Computed values

monoclinic HfO2 (P21/c), complex of a lanthanum dopant on a hafnium site and a lutetium dopant on a hafnium site, q = -1, S = 1/2, approximately C1 symmetry / PBEsol on HSE06 geometries (remark: this charge is never the stable one) / net spin on all the Hf atoms -0.01 electrons / net spin on all the La atoms 0.04 electrons / net spin on all the Lu atoms 0.01 electrons / net spin on all the O atoms 0.96 electrons